Computed values

Formula; Case; Theory; Remark; log10 of the molecular desorption rate constant in s⁻¹ at 150 °C
amorphous SiO₂ with 4.1 OH/nm²; "tetrakis(tert-butoxo)hafnium adsorbed on a full inhibitor layer of (dimethylamino)trimethylsilane (bound by SiMe3(NMe2) + H* → SiC3H9* + C2H7N; 2.8 per nm²), 1.45 nm² of surface per supercell"; transition-state theory on HSE06-D3(BJ)//r2SCAN+rVV10; "not checked against measurements; one patch of a glass that a learned potential made; the slab has a lower form; with estimated vibrations"; 11.5